Simulation summary

Within RPBE on r2SCAN geometries, Mg on Nb's site in amorphous Ni60Nb40 (mean over sites) (remark: the same calculation in r2SCAN missed its lab check; a learned potential made the glass; only 2 sites gave a value; sites were chosen for an easy hop of the host's atom) is found to have an activation energy of the vacancy hop relative to Nb's own (barrier difference less binding) of -0.51 eV.